DFT results

Q: What does r²SCAN with HSE06 band edges give for Ru at the Si position (Ru_Si) in HfSiO4 in I4_1/amd (remark: a further charge may be stable)?
A: The lowest stable defect charge state is -4 e.

Q: What does r²SCAN with HSE06 band edges give for Fe in an interstitial position (Fe_i) in rutile MgF2 (remark: a lower state may be missing; the guest may have taken a host atom's site; a further charge may be stable)?
A: The lowest stable defect charge state is -1 e.

Task: estimate the HSE06 hybrid DFT result for Pd at the Al position (Pd_Al) in ordered AlSb0.75As0.25 in P-43m (an ordered alloy) (remark: a charge may not be stable).
Answer: lowest stable defect charge state -2 e

Task: estimate the HSE06 hybrid DFT result for Si in an interstitial position (Si_i) in ordered Sc0.125Al0.875N in Cm (an ordered alloy) (remark: a lower state may be missing; this method missed its lab check).
Answer: lowest stable defect charge state -2 e

Q: What does r²SCAN with HSE06 band edges give for Au in an interstitial position (Au_i) in cubic Sc2O3 in Ia-3 (remark: a lower state may be missing)?
A: The lowest stable defect charge state is -1 e.

Task: estimate the r²SCAN+rVV10 with HSE06 band edges result for Sb at the Cd position (Sb_Cd) in zincblende CdTe (remark: a further charge may be stable).
Answer: lowest stable defect charge state 0.00 e

Task: estimate the r²SCAN+rVV10 with HSE06 band edges result for Bi on Al's site in Al2SbAs in P-4m2 (an ordered alloy) (remark: a further charge may be stable).
Answer: lowest stable defect charge state 0.00 e

Task: estimate the DD-RSH-CAM result for Mg at the Sn position (Mg_Sn) in inverse spinel Zn2SnO4 in P4_122.
Answer: lowest stable defect charge state -2 e

Q: What does DD-RSH-CAM give for Ag in an interstitial position (Ag_i) in rhombohedral AlF3 (remark: a lower state may be missing; the guest may have taken a host atom's site; a further charge may be stable; this method missed its lab check)?
A: The lowest stable defect charge state is -1 e.

Task: estimate the r²SCAN with HSE06 band edges result for interstitial Mn in Zn4SeS3 in P-43m (an ordered alloy) (remark: a lower state may be missing; a charge may not be stable).
Answer: lowest stable defect charge state -1 e

Q: What does DD-RSH-CAM give for interstitial Pd in CaF2 in Fm-3m (remark: a lower state may be missing; a further charge may be stable; this method missed its lab check)?
A: The lowest stable defect charge state is -2 e.

Task: estimate the HSE06 hybrid DFT result for La on Mo's site in 2H-MoTe2 in P63/mmc (remark: a charge may not be stable; not checked against measurements).
Answer: lowest stable defect charge state -3 e

Q: What does r²SCAN with HSE06 band edges give for interstitial N in rhombohedral LaAlO3 in R-3c (remark: a lower state may be missing; the guest may have taken a host atom's site; a further charge may be stable)?
A: The lowest stable defect charge state is -3 e.

Task: estimate the HSE06 hybrid DFT result for Co at the Bi position (Co_Bi) in BiSbTe3 in P2/m (an ordered alloy) (remark: a charge may not be stable; a further charge may be stable; this method missed its lab check).
Answer: lowest stable defect charge state -2 e

Task: estimate the r²SCAN with HSE06 band edges result for Cr in an interstitial position (Cr_i) in ordered AlSb0.125As0.875 in F-43m (an ordered alloy) (remark: a lower state may be missing; a further charge may be stable).
Answer: lowest stable defect charge state 0.00 e

Task: estimate the r²SCAN with HSE06 band edges result for Pd in an interstitial position (Pd_i) in rhombohedral YOF (remark: a further charge may be stable; a lower state may be missing).
Answer: lowest stable defect charge state -2 e